Compound & Space group & System & Method & Ru-H distance (in the most stable configuration found) [Å] \\
\hline
molybdenum & Im-3m & pair of substitutional ruthenium (replacing molybdenum) and interstitial hydrogen atoms, supercell size: 108 sites & r2SCAN & 1.75 \\